DFT results

ωB97X-D3(BJ) run on gaseous MoCl4(PMe3)2⁻, quartet, anion of: tetrachlorobis(trimethylphosphine)molybdenum finished: Hirshfeld charge on the Mo atom = 0.30 e, least positive Hirshfeld charge on one Cl atom = -0.37 e, most positive Hirshfeld charge on one Cl atom = -0.36 e, Hirshfeld charge on each trimethylphosphine ligand = 0.09 e, Hirshfeld spin population on the Mo atom = 2.40, lowest Hirshfeld spin population on one Cl atom = 0.10
ωB97X-D3(BJ) run on gaseous MoH5⁻, triplet, anion of: molybdenum pentahydride finished: Hirshfeld charge on the Mo atom = 0.09 e, least positive Hirshfeld charge on one H atom = -0.30 e, most positive Hirshfeld charge on one H atom = -0.18 e, Hirshfeld spin population on the Mo atom = 1.90, lowest Hirshfeld spin population on one H atom = 0.00, highest Hirshfeld spin population on one H atom = 0.03
ωB97X-D3(BJ) run on gaseous MoCp(allyl), name: (allyl)(cyclopentadienyl)molybdenum (remark: a ground state's spin is unsure) finished: Hirshfeld charge on the Mo atom = 0.43 e, Hirshfeld charge on the cyclopentadienyl ligand = -0.09 e, Hirshfeld charge on the allyl ligand = -0.34 e, Hirshfeld spin population on the Mo atom = 1.75, Hirshfeld spin population on the cyclopentadienyl ligand = 0.20, Hirshfeld spin population on the allyl ligand = 0.05
ωB97X-D3(BJ) run on gaseous Mo(O)H⁻, quintet, anion of: hydridooxomolybdenum (remark: a ground state's spin is unsure) finished: Hirshfeld charge on the Mo atom = -0.19 e, Hirshfeld charge on the O atom = -0.55 e, Hirshfeld charge on the H atom = -0.27 e, Hirshfeld spin population on the Mo atom = 3.85, Hirshfeld spin population on the O atom = 0.09, Hirshfeld spin population on the H atom = 0.05
ωB97X-D3(BJ) run on gaseous Mo(CNMe)⁺, sextet, cation of: (methyl isocyanide)molybdenum finished: Hirshfeld charge on the Mo atom = 0.69 e, Hirshfeld charge on the methyl isocyanide ligand = 0.31 e, Hirshfeld spin population on the Mo atom = 4.78, Hirshfeld spin population on the methyl isocyanide ligand = 0.22
ωB97X-D3(BJ) run on gaseous MoH2F3⁺, triplet, rearranged, cation of: trifluorodihydridomolybdenum finished: Hirshfeld charge on the Mo atom = 1.20 e, Hirshfeld charge on each H atom = 0.12 e, Hirshfeld charge on each F atom = -0.15 e, Hirshfeld spin population on the Mo atom = 1.60, Hirshfeld spin population on each H atom = 0.03, Hirshfeld spin population on each F atom = 0.11
ωB97X-D3(BJ) run on gaseous MoMeF3, name: trifluoro(methyl)molybdenum finished: Hirshfeld charge on the Mo atom = 0.88 e, Hirshfeld charge on the methyl ligand = -0.10 e, Hirshfeld charge on each F atom = -0.26 e, Hirshfeld spin population on the Mo atom = 1.68, Hirshfeld spin population on the methyl ligand = 0.07, Hirshfeld spin population on each F atom = 0.08
ωB97X-D3(BJ) run on gaseous MoI5⁺, triplet, rearranged, cation of: molybdenum pentaiodide (remark: a ground state's spin is unsure) finished: Hirshfeld charge on the Mo atom = 0.36 e, least positive Hirshfeld charge on one I atom = 0.07 e, most positive Hirshfeld charge on one I atom = 0.18 e, Hirshfeld spin population on the Mo atom = 0.85, lowest Hirshfeld spin population on one I atom = -0.01, highest Hirshfeld spin population on one I atom = 0.47
ωB97X-D3(BJ) run on gaseous Mo(EtCp)(CO)2, name: dicarbonyl(ethylcyclopentadienyl)molybdenum finished: Hirshfeld charge on the Mo atom = 0.38 e, Hirshfeld charge on the ethylcyclopentadienyl ligand = -0.05 e, Hirshfeld charge on each carbonyl ligand = -0.16 e, Hirshfeld spin population on the Mo atom = 0.72, Hirshfeld spin population on the ethylcyclopentadienyl ligand = 0.09, Hirshfeld spin population on each carbonyl ligand = 0.09
ωB97X-D3(BJ) run on gaseous MoH(CO)5⁻, singlet, anion of: pentacarbonylhydridomolybdenum finished: Hirshfeld charge on the Mo atom = 0.08 e, Hirshfeld charge on the H atom = -0.17 e, least positive Hirshfeld charge on one carbonyl ligand = -0.26 e, most positive Hirshfeld charge on one carbonyl ligand = -0.17 e
ωB97X-D3(BJ) run on gaseous MoO2Cl2(OMe2), name: dichloro(dimethyl ether)dioxomolybdenum finished: Hirshfeld charge on the Mo atom = 0.86 e, Hirshfeld charge on each lone O on the central Mo = -0.30 e, Hirshfeld charge on each Cl atom = -0.19 e, Hirshfeld charge on the dimethyl ether ligand = 0.13 e
ωB97X-D3(BJ) run on gaseous MoOCl2, name: dichlorooxomolybdenum finished: Hirshfeld charge on the Mo atom = 0.73 e, Hirshfeld charge on the O atom = -0.29 e, Hirshfeld charge on each Cl atom = -0.22 e, Hirshfeld spin population on the Mo atom = 1.85, Hirshfeld spin population on the O atom = -0.06, Hirshfeld spin population on each Cl atom = 0.10
ωB97X-D3(BJ) run on gaseous MoCl4(NEtMe)⁺, singlet, cation of: tetrachloro(ethylmethylamido)molybdenum (remark: the ion is at best metastable) finished: Hirshfeld charge on the Mo atom = 0.79 e, least positive Hirshfeld charge on one Cl atom = -0.11 e, most positive Hirshfeld charge on one Cl atom = -0.01 e, Hirshfeld charge on the ethylmethylamido ligand = 0.43 e
ωB97X-D3(BJ) run on gaseous MoO2(OMe), name: methoxodioxomolybdenum finished: Hirshfeld charge on the Mo atom = 0.89 e, Hirshfeld charge on each lone O on the central Mo = -0.38 e, Hirshfeld charge on the methoxo ligand = -0.13 e, Hirshfeld spin population on the Mo atom = 0.94, Hirshfeld spin population on each lone O on the central Mo = 0.03, Hirshfeld spin population on the methoxo ligand = 0.01
ωB97X-D3(BJ) run on gaseous Mo(NtBu)(NMe2)2⁺, doublet, cation of: (tert-butylimido)bis(dimethylamido)molybdenum finished: Hirshfeld charge on the Mo atom = 0.78 e, Hirshfeld charge on the tert-butylimido ligand = 0.02 e, Hirshfeld charge on each dimethylamido ligand = 0.10 e, Hirshfeld spin population on the Mo atom = 1.05, Hirshfeld spin population on the tert-butylimido ligand = -0.02, Hirshfeld spin population on each dimethylamido ligand = -0.01
ωB97X-D3(BJ) run on gaseous MoF5Cl⁺, doublet, cation of: chloropentafluoromolybdenum finished: Hirshfeld charge on the Mo atom = 1.23 e, least positive Hirshfeld charge on one F atom = -0.11 e, most positive Hirshfeld charge on one F atom = -0.06 e, Hirshfeld charge on the Cl atom = 0.29 e, Hirshfeld spin population on the Mo atom = 0.01, lowest Hirshfeld spin population on one F atom = 0.00